Calculated properties

With MS0, we obtain for the (11-20) surface of Sc2SbTe [R3m] (4.0 Å film) a vacuum work function of 3.97 eV.
Calculations on the neutral Sc self-interstitial in rhombohedral ScGaO3 [R3, No. 146] (40-atom cell) with r²SCAN yield a largest host-atom relaxation distance of 1.048 Å.